Simulation summary

Crystal  Space group  Functional  net spin moment [Bohr magnetons per atom]
Ba2YAlTe5  Cmc21  r2SCAN+rVV10  0.0